Calculated properties

crystal & symmetry & method & result \\
\hline
Y2Pd3ZnSn4 & P-4m2 & DFT (r2SCAN) & ρλ along the worst axis 28.1 ×10⁻¹⁶ Ω m² \\
indium gallium oxide InGaO$_2$ & R-3m, rhombohedral & DFT (r2SCAN) & real permittivity ε′ at 633 nm 10; ε$_2$ at 633 nm 9.4 \\
Ra2InNbO6 & Fm-3m & DFT (r2SCAN) & electron band mass 2.40 m0 \\
Y-Sc-Ag-Au compound YScAgAu & F-43m, cubic & DFT (r2SCAN) & real permittivity ε′ at 633 nm -5.0; ε$_2$ at 633 nm 7.1 \\
titanium copper gold nitride Ti$_4$CuAuN$_2$ & P-6m2, hexagonal & DFT (r2SCAN) & E$_{form}$ -1.10 eV/atom \\
Mn4Co3Pt & Pmmm & DFT (r2SCAN) & relative change in magnetic moment per unit volumetric strain, (dM/M)/(dV/V) 0.26; inverse volume compressibility 193 GPa \\
C$_7$H$_{13}$N$_3$O$_3$ & P-1, triclinic & r2SCAN+rVV10 & energy offset between the first and second valence bands 0.00 eV \\
CsNaSeO$_4$ & P6$_3$, hexagonal & DFT (r2SCAN) & E$_{form}$ -1.51 eV/atom \\